Calculated properties

When PH3 on the pristine SrO-terminated (001) surface of tetragonal SrTiO3 (not dissociated, surface concentration 0.83E14 cm-2) is calculated with RPBE-D3//r2SCAN+rVV10 (remark: not checked against measurements; the real surface's reconstruction is left out), the adsorption energy E_ads (negative = exothermic) is -0.42 eV.

We ran ωB97X-D3(BJ) on the transition state for the gas-phase ligand-exchange reaction Mo(CH2CHCH2)4 + AlH3 → MoH(CH2CHCH2)3 + AlH2(CH2CHCH2) (singlet PES, step 1/2) and found that its r(Al–C) for the bond made in the reaction is 2.25 angstrom and its Mayer bond order for the aluminum–carbon bond established in the course of the reaction is 0.51.

When thermally activated ALD of Ru on ruthenium (0001) with a Ru(η⁶-p-cymene)(η⁴-TMM) half-cycle followed by the H2O half-cycle (doses: 10 Pa for 2 s then 100 Pa for 10 s, with 5 s purges, cymene: p-cymene, tmm: trimethylenemethane) is calculated with a mean-field microkinetic model on r2SCAN+rVV10//rev-vdW-DF2 (worse than guessing on published processes) (remark: this model missed its lab check; the model has no sink for the precursor's carbon, so any that stays limits growth; self-limited growth), the net GPC (Ru, 400 °C) is 1.5 atoms/nm².

When an O atom (bonded to 1 In, 1 Ga and 1 Zn; 3.90 Å from the defect) at an O vacancy holding one H (charge +1; as H on metal; the missing O was bonded to 2 Ga and 2 Zn; nearest metals Zn at 1.7 Å, Ga at 1.9 Å, Ga at 2.3 Å, Zn at 2.4 Å and Ga at 3.4 Å) in amorphous In-Ga-Zn oxide (In:Ga:Zn = 1:3:2) is calculated with r2SCAN (remark: not checked against measurements; a learned potential made the glass; without the cell's charged background, about 0.2 eV higher per unit of positive charge; with the core hole its sign may differ), the initial-state O 1s core-level binding energy shift relative to the O average in the defect-free film is -0.08 eV and the initial-state O 1s core-level binding energy shift relative to the same atom in the defect-free structure is 0.00 eV.